First-principles data

r2SCAN+rVV10 predicts that Sb_2 cluster on monolayer WS₂ (unreacted with the surface) (remark: this method missed its lab check) has an energy of the heaped or upright form less the flat-lying form of 0.07 eV.
r2SCAN+rVV10 gives W cluster with 5 atoms on Ir(111) (unreacted with the surface) (remark: this method missed its lab check) an energy of the heaped or upright form less the flat-lying form of 1.23 eV.
DFT-PBEsol gives Ag_5/MgO(100) (clean surface) (unreacted with the surface) (remark: the same calculation in r2SCAN+rVV10 missed its lab check) an energy of the heaped or upright form less the flat-lying form of -0.07 eV.
rev-vdW-DF2 gives a cluster of 2 W atoms on α-cristobalite SiO₂(101) with 4.9 surface F per nm² (unreacted with the surface) (remark: the same calculation in r2SCAN+rVV10 missed its lab check; rests on an intact structure that is metastable against reacting with the surface; the flat form isn't level) an energy of the heaped or upright form less the flat-lying form of 0.79 eV.
r2SCAN+rVV10 predicts that Sb4 cluster adsorbed on graphene (unreacted with the surface) (remark: this method missed its lab check) has an energy of the heaped or upright form less the flat-lying form of -1.68 eV.
r2SCAN+rVV10 predicts that Rh_2 on TiN(111):NH, with NH in all sites of the next N layer (unreacted with the surface) (remark: this method missed its lab check; rests on an intact structure that is metastable against reacting with the surface; an idealized termination; the flat form isn't level) has an energy of the heaped or upright form less the flat-lying form of 0.34 eV.
r2SCAN+rVV10 gives Ag_5/InP(110) (clean surface) (unreacted with the surface) (remark: this method missed its lab check; may include a change of the surface itself; rests on an intact structure that is metastable against reacting with the surface; the flat form isn't level) an energy of the heaped or upright form less the flat-lying form of 0.44 eV.
DFT-PBEsol predicts that Cu4 cluster on H-terminated Si(111) (one H per top Si atom) (unreacted with the surface) (remark: the same calculation in r2SCAN+rVV10 missed its lab check; rests on an intact structure that is metastable against reacting with the surface) has an energy of the heaped or upright form less the flat-lying form of 0.31 eV.
HSE06+D3(BJ)//r2SCAN+rVV10 gives Al_6 cluster on monolayer WSe₂ (unreacted with the surface) (remark: the same calculation in r2SCAN+rVV10 missed its lab check; the flat form isn't level) an energy of the heaped or upright form less the flat-lying form of -0.70 eV.
rev-vdW-DF2 predicts that a 2-atom Cu cluster on Ge(100)-(2×1), with one H on each dimer atom (unreacted with the surface) (remark: the same calculation in r2SCAN+rVV10 missed its lab check; rests on an intact structure that is metastable against reacting with the surface) has an energy of the heaped or upright form less the flat-lying form of 0.52 eV.
DFT-PBEsol predicts that Mg cluster with 4 atoms on Cu(111) (unreacted with the surface) (remark: the same calculation in r2SCAN+rVV10 missed its lab check) has an energy of the heaped or upright form less the flat-lying form of 0.96 eV.
HSE06+D3(BJ)//r2SCAN+rVV10 gives Ag_6/GaN(10-10) (clean surface) (unreacted with the surface) (remark: the same calculation in r2SCAN+rVV10 missed its lab check; a larger cell may hold a lower, longer shape; the program warned about an electronic state) an energy of the heaped or upright form less the flat-lying form of -0.11 eV.
HSE06+D3(BJ)//r2SCAN+rVV10 gives the Pt_4 cluster on α-Al₂O₃(0001) hydroxylated with 15.3 bridging OH per nm² (unreacted with the surface) (remark: the same calculation in r2SCAN+rVV10 missed its lab check; the flat form isn't level) an energy of the heaped or upright form less the flat-lying form of -1.86 eV.
DFT-PBEsol predicts that a 4-atom Cu cluster on β-Si3N4(0001) with 6.0 Si-H and 6.0 NH per nm² (unreacted with the surface) (remark: the same calculation in r2SCAN+rVV10 missed its lab check; rests on an intact structure that is metastable against reacting with the surface; the flat form isn't level) has an energy of the heaped or upright form less the flat-lying form of -0.20 eV.
r2SCAN+rVV10 predicts that Ag_4 cluster on the clean W-terminated WC(0001) surface (unreacted with the surface) (remark: this method missed its lab check; a larger cell may hold a lower, longer shape) has an energy of the heaped or upright form less the flat-lying form of 0.62 eV.
r2SCAN+rVV10 gives In cluster with 4 atoms on Ru(0001) (unreacted with the surface) (remark: this method missed its lab check; a larger cell may hold a lower, longer shape; the program warned about an electronic state) an energy of the heaped or upright form less the flat-lying form of 1.18 eV.